Simulation summary

At the r²SCAN+rVV10 level, HgAtF in P-1 shows a field gradient Vzz (At) of 133 ×10²¹ V/m², a field gradient's asymmetry (At) of 0.72, a field gradient Vzz (F) of -6.29 ×10²¹ V/m² and a field gradient's asymmetry (F) of 0.52.
According to r²SCAN+U, Co2O3 in R-3c has a mean Bader basin volume (Co) of 7.1 Å³ and a mean Bader basin volume (O) of 9.4 Å³.
At the r²SCAN+rVV10 level, CuTe2Se2 in C2/c shows a plasma frequency of 3.29 eV, a rms Fermi velocity of 5.36 ×10⁵ m/s, a resistivity times mean free path of 26.9 ×10⁻¹⁶ Ω m², a lowest plasma frequency of 2.00 eV, a highest plasma frequency of 4.76 eV and a resistivity times mean free path along best axis of 15.2 ×10⁻¹⁶ Ω m².
According to r2SCAN, SrCu6Ga6 in Immm has a mean Bader charge (Sr) of 1.26 e, a mean Bader charge (Cu) of -0.21 e and a mean Bader charge (Ga) of 0.00 e.
At the r2SCAN level, RbAsF4 in P21 shows a field gradient Vzz (Rb) of 1.66 ×10²¹ V/m², a field gradient's asymmetry (Rb) of 0.79, a quadrupole coupling size (Rb) of 5.35 MHz, a highest NQR line (Rb) of 2.94 MHz, a field gradient Vzz (As) of -23.5 ×10²¹ V/m² and a field gradient's asymmetry (As) of 0.24.
At the r2SCAN level, TiVGaC in P-3m1 shows a states at the Fermi level per eV per atom of its element (Ti 3d) of 0.42, a states at the Fermi level per eV per atom of its element (V 3d) of 0.74, a states at the Fermi level per eV per atom of its element (Ga 4s) of 0.008, a states at the Fermi level per eV per atom of its element (Ga 4p) of 0.12 and a states at the Fermi level per eV per atom of its element (C 2p) of 0.025.
According to r²SCAN shifted to the HSE06 gap + SOC, LiBiOS in Pca21 has a refractive index at 589 nm (along a) of 5.01, a refractive index at 589 nm (along b) of 2.52 and a refractive index at 589 nm (along c) of 4.96.
According to r²SCAN shifted to the HSE06 gap, Ag2PdF6 in P42/mnm has a refractive index at 589 nm (across c) of 4.05 and a refractive index at 589 nm (along c) of 3.09.
According to r2SCAN, Ti4Mo2Si3C3 in C2/c has a field gradient Vzz (Mo) of -3.10 ×10²¹ V/m², a field gradient's asymmetry (Mo) of 0.22, a quadrupole coupling size (Mo) of 1.65 MHz and a highest NQR line (Mo) of 0.491 MHz.
According to r2SCAN, La2NiCu3Sn4 in P-4m2 has a volume of 21.2 Å³/atom.
At the r2SCAN level, Mn2Ru(CN)6 in P-31m shows an electrons per atom (filled shells, N 2p) of 3.8 and a band centre from the valence band top (filled shells, N 2p) of -4.35 eV.
According to r²SCAN+rVV10, vacancy-ordered double perovskite Cs2NbCl6 has a nearest neighbours (Nb–Cl) of 2.43 Å and a nearest neighbours (Cs–Cl) of 3.62 Å.